Calculated properties

When V2Ir3Ga (space group P4/mmm, #123) is calculated with MACE-MPA-0 (machine-learned potential), the E_f is -0.48 eV/atom.
When CdHg2ZnS4 (space group Cm, #8) is calculated with DFT (LDA) (remark: doubtful: it includes the strain energy of another functional's geometry), the E_f is -0.51 eV/atom.
We ran r²SCAN0+SOC on Ba2GaTaO6 (space group Fm-3m) and found that its calculated Eg (direct) is 6.519 eV.
When Sr2RuGa (space group R3m, #160) (at p = 1.5 GPa) is calculated with DFT-HSE06, the calculated bandgap energy is 0.00 eV.